At the GGA-PBEsol level, an atomically thin sheet of InSbTe3 (+2% biaxial strain in its plane) (remark: doubtful) shows an ionization potential of 5.03 eV.
At the DFT-LDA level, a sheet of Hf2TiS6 (+1% biaxial strain in its plane) shows an ionization potential of 6.34 eV.
At the rev-vdW-DF2 level, an atomically thin sheet of GeInSbSe4 shows an ionization potential of 5.66 eV.
At the r2SCAN meta-GGA level, an atomically thin sheet of hafnium oxide shows an ionization potential of 8.26 eV.
At the GGA-PBE level, a sheet of MoTe2 (+2.4% biaxial strain in its plane) shows an ionization potential of 5.00 eV.
At the HSE06@PBE level, an atomically thin sheet of SnCdSe2 (+1.5% uniaxial strain along a shortest lattice vector) (remark: doubtful) shows an ionization potential of 5.86 eV.
At the GGA-PBE level, an atomically thin sheet of NbReS4 shows an ionization potential of 5.72 eV.
At the LAK level, an atomically thin sheet of HfTiAs2Br2 (remark: doubtful) shows an ionization potential of 5.36 eV.
At the HSE06@PBE level, a sheet of MoSSe (remark: doubtful) shows an ionization potential of 5.39 eV.
At the BLYP level, an atomically thin sheet of lead telluride shows an ionization potential of 4.52 eV.
At the GGA-PBEsol level, an atomically thin sheet of ordered Hf0.5Zr0.5O2 shows an ionization potential of 7.90 eV.
According to HSEsol, an atomically thin sheet of boron nitride (-1.2% uniaxial strain along a shortest lattice vector) has an ionization potential of 6.67 eV.
According to GGA-PBEsol, an atomically thin sheet of ScSb3SeTe5 (remark: doubtful) has an ionization potential of 5.19 eV.
According to HSEsol, an atomically thin sheet of gallium(II) sulfide has an ionization potential of 6.91 eV.
At the DFT-LDA level, a sheet of ZrBr2 shows an ionization potential of 4.45 eV.
According to PBEsol+U, an atomically thin sheet of ordered W0.5Mo0.5O3 (+0.5% uniaxial strain along a shortest lattice vector) (remark: doubtful) has an ionization potential of 8.18 eV.